Computed values

Compound & System & Theory & Remark & Result \\
\hline
bare (0001)-oriented α-Al₂O₃ substrate & ordered monolayer of the phosphonic acid C12H27O3P (R-PO(OH)2 → RPO3H* + H*, R = dodecyl, H* on a surface anion), packing density 2.56 molecules/nm², 1 per supercell & rev-vdW-DF2 & this kind of calculation missed its lab check; such changes were mostly too negative; protons moved, so the layer isn't quite the equation's product; includes a rearrangement of the surface & change in work function on coating (the step in the vacuum level, with no band bending) -0.34 eV \\
α-cristobalite SiO2(101) with 4.9 single silanols per nm² & band of the O-H stretch of weakly hydrogen-bonded OH bonded to Si (2 modes per cell) at the reacting site after the step O-H* + Si(nPr)(OMe)3 → O-Si(nPr)(OMe)2* + MeOH, 1.6 nm² cell & r²SCAN+rVV10 & such values missed their lab check in r2SCAN+rVV10; the product may have lower forms & harmonic wavenumber (intensity-weighted mean) 3726 cm-1; harmonic wavenumber with D in place of H 2714 cm-1 \\
sinoite (Si₂N₂O) & (C_N–Hᵢ) defect complex, charge -1, spin 1/2, about C1 symmetry, nucleus: O with 2 Si at 1.60 to 1.64 Å, 2.34 Å from the atom with the most spin & r²SCAN on HSE06 geometries & this charge is never the stable one; in a test radical the isotropic part was over 25% off the all-electron value & isotropic ¹⁷O hyperfine coupling a -45.6 MHz; axial ¹⁷O hyperfine coupling b (A∥ = a + 2b) -8.26 MHz \\
interstitial O₂ in amorphous In-Ga-O (In:Ga = 2:1) & at the edge of a void, settling at charge 0 as a triplet O₂ molecule attached by a 2.46 Å O–In bond, the remaining O having zero metal coordination & HSE06 (relaxed in HSE06) & a learned potential made the glass; not checked against measurements, and a related check on crystals missed; one site in one model & transition level below conduction band (0/-2) 1.10 eV; transition level below conduction band (0/-1) 1.40 eV; transition level below conduction band (-1/-2) 0.81 eV \\